SmRu2Al2B (P4/mmm, tetragonal), (001) surface plane by r2SCAN meta-GGA -> surface energy 1.55 J/m2
2H-CuScO2 (P63/mmc) by HSE06 hybrid DFT -> net magnetic moment 0.00 μB/atom